Ti-Ag compound Ti₂Ag₃ (Cmcm) by SCAN+rVV10 => net spin moment 0.45 Bohr magnetons per atom
rhodium manganese nickel selenide RhMnNi₂Se₈ (C2/m), at p = 4 GPa by r²SCAN (remark: not the ground state) => net spin moment 0.23 Bohr magnetons per atom
Fe-Pd compound Fe₃Pd (Immm) by GGA-PBEsol => net spin moment 2.10 Bohr magnetons per atom
Pd3FePt4 (P4/mmm), on the lattice of Mn3FePt4 by PBEsol+SOC => net spin moment 0.47 Bohr magnetons per atom
Fe-Ga compound Fe₄Ga (I4/m) by optB88-vdW => net spin moment 1.72 Bohr magnetons per atom
strontium manganese arsenide SrMnAs (P4/nmm), at p = 4.5 GPa by HSE (remark: doubtful: it relaxed to a cell whose proportions differ from the given one's by over 8%) => net spin moment 1.34 Bohr magnetons per atom
Ti-Mn-Pt-In compound TiMnPtIn (F4̄3m) by r²SCAN (remark: doubtful) => net spin moment 0.73 Bohr magnetons per atom
Mn-Co-Sn compound MnCoSn (I4mm) by GGA-PBEsol => net spin moment 1.52 Bohr magnetons per atom [measured: MnCoSn (Ni2In type, P63/mmc): saturation moment per atom = 0.7 μB]
manganese tin selenide Mn₄SnSe₈ (R3̄m), FM ordering by HSE => net spin moment 1.08 Bohr magnetons per atom
vanadium zirconium niobium oxide VZr₂NbO₈ (Cmm2) by r²SCAN => net spin moment 0.17 Bohr magnetons per atom
Ni-Ag-Cu compound Ni₂AgCu₅ (C2/m), under uniaxial strain of +2% in the [001] direction by HSE => net spin moment 0.19 Bohr magnetons per atom
Cr-Pt compound CrPt₂ (Cmcm) by r²SCAN => net spin moment 1.05 Bohr magnetons per atom